MACE-MPA-0 (machine-learned potential) run on CrB-type NbB(001) surface, 4.7-Å-thick slab finished: surface energy = 3.1 J/m2
PET-MAD-S 1.6 (machine-learned potential) run on Ga3P2As(110) surface (Cmc2_1, orthorhombic), 7.6-Å-thick slab finished: surface energy = 0.7 J/m2
PET-OMat-S (machine-learned potential) run on NiSi(010) surface (Pmmn, orthorhombic), 9.8-Å-thick slab finished: surface energy = 1.7 J/m2
PET-OMAD-S (machine-learned potential) run on orthorhombic PtSi(100) surface (Pnma, orthorhombic), 11.2-Å-thick slab finished: surface energy = 1.6 J/m2
PET-OMat-S (machine-learned potential) run on MoWTa(010) surface (Fmm2, orthorhombic), 11.5-Å-thick slab finished: surface energy = 2.8 J/m2
PBE run on IrCo4 (C2/m), (100) surface, 7.3 Å film finished: surface energy = 2.2 J/m2
vdW-DF2 run on Al4CuRu(11-20) surface (R-3m, rhombohedral), 6.1-Å-thick slab (remark: doubtful: it includes the strain energy of another functional's geometry) finished: surface energy = 1.2 J/m2
PET-OMat-S (machine-learned potential) run on CoFeP(001) surface (Pnma, orthorhombic), 9.7-Å-thick slab finished: surface energy = 2.0 J/m2
LDA run on SiO2(010) surface (Cc, monoclinic), 13.2-Å-thick slab (remark: doubtful: it includes the strain energy of another functional's geometry) finished: surface energy = 1.9 J/m2; vs measured: SiO2 (phase not stated): mean surface energy 0.287 J/m²
PBE run on In2PAs (P3m1), (11-20) surface, 4.3 Å film finished: surface energy = 0.4 J/m2
MACE-MPA-0 (machine-learned potential) run on HfSi(10-10) surface (P6_3/mmc, hexagonal), 6.4-Å-thick slab finished: surface energy = 1.3 J/m2
PBE run on Ag2CoSn (P4/nmm), (100) surface, 6.1 Å film (remark: doubtful: it includes the strain energy of another functional's geometry) finished: surface energy = 1.0 J/m2
rev-vdW-DF2 run on α-SnS(110) surface (Pnma, orthorhombic), 5.7-Å-thick slab (remark: doubtful: it includes the strain energy of another functional's geometry) finished: surface energy = 0.6 J/m2
LDA run on CuAl4 (Immm), (010) surface, 7.7 Å film finished: surface energy = 1.2 J/m2
PET-OMat-S (machine-learned potential) run on MnP-type ZrTe(010) surface (Pnma, orthorhombic), 9.3-Å-thick slab finished: surface energy = 0.9 J/m2
r2SCAN run on CuO(101) surface (P4_2/mmc, tetragonal), 5.0-Å-thick slab (remark: doubtful: it includes the strain energy of another functional's geometry) finished: surface energy = 0.7 J/m2
PET-OMat-S (machine-learned potential) run on InSc5N6(010) surface (C2/m, monoclinic), 14.5-Å-thick slab finished: surface energy = 2.6 J/m2
r2SCAN run on PtCoFe2(010) surface (Immm, orthorhombic), 8.5-Å-thick slab (remark: doubtful: it includes the strain energy of another functional's geometry) finished: surface energy = 2.1 J/m2
PW91 run on Al2InN3(110) surface (Cmc2_1, orthorhombic), 4.9-Å-thick slab (remark: doubtful: it includes the strain energy of another functional's geometry) finished: surface energy = 2.0 J/m2
PBEsol run on Sn4GeSeTe4(11-20) surface (R3m, rhombohedral), 6.5-Å-thick slab finished: surface energy = 0.4 J/m2
PBEsol run on Nb2O5(010) surface (Pmmn, orthorhombic), 12.9-Å-thick slab finished: surface energy = 0.7 J/m2
PET-OMAD-S (machine-learned potential) run on gray As(11-20) surface, 9.5-Å-thick slab finished: surface energy = 0.7 J/m2
PET-OMAD-S+D3(BJ) (machine-learned potential) run on HfCs2S3(010) surface (P2_1/m, monoclinic), 3.9-Å-thick slab finished: surface energy = 0.4 J/m2
PBEsol run on Ni2MnIn (Fm-3m), (110) surface, 4.2 Å film finished: surface energy = 1.6 J/m2
PET-MAD-S 1.6 (machine-learned potential) run on Mg2CaSb2(0001) surface (P-3m1, trigonal), 7.6-Å-thick slab finished: surface energy = 0.6 J/m2
RPBE run on SnPbTe2(110) surface (P4/mmm, tetragonal), 16.2-Å-thick slab (remark: doubtful: it includes the strain energy of another functional's geometry) finished: surface energy = 0.0 J/m2
LDA run on Ni2Ti2GeSi(100) surface (Pmn2_1, orthorhombic), 7.3-Å-thick slab finished: surface energy = 2.8 J/m2
PBE run on c-BP(110) surface, 4.8-Å-thick slab finished: surface energy = 2.0 J/m2
r2SCAN run on PdPtSi2(010) surface (Pmn2_1, orthorhombic), 11.1-Å-thick slab finished: surface energy = 1.6 J/m2
PBE run on Rh2GeSi(100) surface (Pmn2_1, orthorhombic), 8.0-Å-thick slab finished: surface energy = 1.5 J/m2
PET-OMAD-S+D3(BJ) (machine-learned potential) run on AlSc5N6(100) surface (C2/m, monoclinic), 4.7-Å-thick slab finished: surface energy = 3.7 J/m2
MACE-MPA-0 (machine-learned potential) run on ZnCdSe2(11-20) surface (P3m1, trigonal), 6.1-Å-thick slab finished: surface energy = 0.3 J/m2